When the (10-3) surface of SbAs3Te6 (space group P21/m) (ending in half a plane of Te over Te, Te and As, from the bulk band edges) is calculated with r2SCAN+rVV10, the E_vac − E_CBM is 4.30 eV.

When the 2H-niobium disulphide(0001) surface (space group #194) (outermost layer S, subsurface Nb, from the bulk band edges) is calculated with r2SCAN+rVV10, the E_vac − E_CBM is 6.16 eV.

We ran r2SCAN+U on the (001) surface of Mg2FeTeO6 (space group P1) (ending in Fe over 3 O, from the bulk band edges) and found that its E_vac − E_CBM is 3.71 eV.

We ran r2SCAN on the Cu2MgSiS4(103) surface (space group #121) (outermost layer Cu, subsurface S, from the bulk band edges) and found that its E_vac − E_CBM is 3.18 eV.

We ran HSE06 on the Mg3MoO6(11-20) surface (space group #146) (outermost layer O, subsurface 2 O, from the bulk band edges) and found that its E_vac − E_CBM is 4.81 eV.

When the ordered Cd0.75Zn0.25Se(100) surface (space group #215) (outermost layer a half layer of Cd, subsurface 2 Se, from the bulk band edges) is calculated with r2SCAN+rVV10, the E_vac − E_CBM is 4.45 eV.

When the BiScS3(10-2) surface (space group #11) (outermost layer S, subsurface ScS, from the bulk band edges) is calculated with r2SCAN+rVV10, the E_vac − E_CBM is 4.22 eV.

We ran HSE06 on the orthorhombic strontium metaplumbate(010) surface (outermost layer SrO, subsurface O, from the bulk band edges) and found that its E_vac − E_CBM is 3.70 eV.

When the (010) surface of C12H8Cl2FeN4 (space group P21/c) (ending in Cl over Fe, from the bulk band edges) is calculated with r2SCAN+rVV10, the E_vac − E_CBM is 4.75 eV.

When the (110) surface of MnFeO(BO3) (space group Pnma) (ending in half a plane of O over B, from the bulk band edges) is calculated with r2SCAN+U, the E_vac − E_CBM is 3.97 eV.

When a (21-30) slab of zinc(II) oxide (ZnO) (space group #186) (outermost layer ZnO, subsurface Zn2O2, from the bulk band edges) is calculated with HSE06, the E_vac − E_CBM is 4.49 eV. Measurements on ZnO (wurtzite, P63mc) find an electron affinity of 4.35 eV.

We ran HSE06 on the (110) surface of KNa2FeO3 (space group Pnma) (ending in KFeO over Na4O4, from the bulk band edges) and found that its E_vac − E_CBM is 0.38 eV.